First-principles data

Compound  Space group  Case  Functional  Remark  Result  lab value
Sn3C2Ge  P3m1  -  DFT-r2SCAN  -  density of electronic states g(E) within roughly 0.2 eV on either side of the Fermi level 0.187 states/eV per atom  -
Al3P2As  Imm2  -0.75% uniaxial strain along [001]  GFN1-xTB (tight binding)  -  strain energy E_s 0.231 meV atom⁻¹; uniaxial stress σ (positive in tension) -0.459 GPa  -
Sc₃SnN  Pm3̄m  -  DFT-PBEsol  -  density of electronic states g(E) within roughly 0.2 eV on either side of the Fermi level 0.575 states/eV per atom; VRH shear modulus G 83.44 GPa; Young's modulus E in the Hill approximation 202.5 GPa; elastic constant C11 233.5 GPa; elastic constant C12 59.87 GPa; elastic constant C44 81.26 GPa  -
Cu (copper)  Fm3̄m  -  DFT-PBE  -  density of electronic states g(E) within roughly 0.2 eV on either side of the Fermi level 0.304 states/eV per atom; average Fermi velocity 10.89 10⁵ m/s; VRH shear modulus G 50.64 GPa; Young's modulus E in the Hill approximation 135.8 GPa; elastic constant C11 176.6 GPa; elastic constant C12 124.4 GPa  shear modulus = 45 GPa (291 K), Young's modulus = 120 GPa (hard drawn), C11 = 168.4 GPa (cubic, single crystal, 298 K), C12 = 122.5 GPa (fcc)
BN (boron nitride)  P6̄m2  +2% biaxial strain in the (0001) plane, other dimensions held  rev-vdW-DF2  -  mean nearest-neighbor separation 1.479 Å; min. B–1NN distance 1.479 Å; d_max from B to its first coordination shell 1.479 Å  -
Cu₃Sn  Pm3̄m  -  DFT-r2SCAN  -  density of electronic states g(E) within roughly 0.2 eV on either side of the Fermi level 0.259 states/eV per atom; average Fermi velocity 11.54 10⁵ m/s  -
KBa₂Nb₃O₉  P3̄m1  -  DFT-PBEsol  -  heat of formation -2.9 eV per atom  -
FeNiGe₂O₆  R3̄  -  DFT-PBE  not the ground state  density ρ 5.243 g/cm³; mean nearest-neighbor separation 1.928 Å; lattice constant a 5.056 Å; avg. NN distance at the Ge site (3 neighbors) 1.880 Å  -